Calculated properties

At the r2SCAN meta-GGA level, wurtzite cadmium oxide (P6₃mc) shows an energy of the rocksalt phase relative to this phase of -78 meV atom⁻¹.